{"formula": "Rb2KNbO4", "sg": "I-42m", "case": "Ba substituting for K, 1 in 4", "xc": "HSE06 hybrid DFT", "remark": "doubtful: the moment doesn't fit the electron count, so bands are partly filled on this k-mesh", "calculated widest gap near the Fermi level [eV]": 4.167, "calculated gap between filled and empty levels [eV]": 0.000, "net spin moment of the cell [μB]": 0.501, "largest spin moment on one atom [μB]": 0.039}
{"formula": "B2 AlPd", "sg": "Pm-3m", "case": "nickel at the palladium position (Ni_Pd), 1 in 16", "xc": "r2SCAN meta-GGA", "substitution energy [eV]": 0.63}
{"formula": "Mg4TaNbO9", "sg": "P3c1", "xc": "r2SCAN meta-GGA", "mean electron mass [electron masses]": 1.59}
{"formula": "InCu2BaSe4", "sg": "I-42m", "xc": "HSE06 hybrid DFT", "density of states within about 0.4 eV of the Fermi level [states/eV per atom]": 0.255}
{"formula": "Ti2CoAl", "sg": "R3m", "xc": "DFT (PBEsol)", "remark": "without LO-TO splitting", "top optical phonon [cm⁻¹]": 312}
{"formula": "Ir2ScBa3O9", "sg": "P-3m1", "case": "potassium at the barium position (K_Ba) (site 1 of 2), 1 in 6", "xc": "HSE06 hybrid DFT", "net spin moment of the cell [μB]": 7, "largest spin moment on one atom [μB]": 1.048}
{"formula": "Ni6PdFe", "sg": "P-6m2", "xc": "r2SCAN meta-GGA", "density of states within about 0.4 eV of the Fermi level [states/eV per atom]": 1.043, "spin polarisation near the Fermi level [%]": -70.93, "largest spin moment on one atom [μB]": 3.161}
{"formula": "SnMnAg2S4", "sg": "I-42m", "case": "lead at the silver position (Pb_Ag), 1 in 8", "xc": "N12", "net spin moment of the cell [μB]": 19, "largest spin moment on one atom [μB]": 4.052}
{"formula": "MoZr2Si2", "sg": "P4/mbm", "xc": "TPSS", "density of states within about 0.4 eV of the Fermi level [states/eV per atom]": 0.403}
{"formula": "RhCuNb10", "sg": "C2/m", "xc": "MACE-MPA-0 (machine-learned potential)", "elastic Debye temperature [K]": 300.4}
{"formula": "Zn3Ni2Pd(110) surface", "sg": "P4/mmm", "case": "5.9 Å film", "xc": "r2SCAN meta-GGA", "remark": "doubtful", "density of states within about 0.2 eV of the Fermi level [states/eV per atom]": 0.405}
{"formula": "Al3Ga2InN6", "sg": "P31m", "case": "germanium at the gallium position (Ge_Ga), 1 in 6", "xc": "r2SCAN+D3(BJ)", "calculated widest gap near the Fermi level [eV]": 2.567, "calculated gap between filled and empty levels [eV]": 0.000}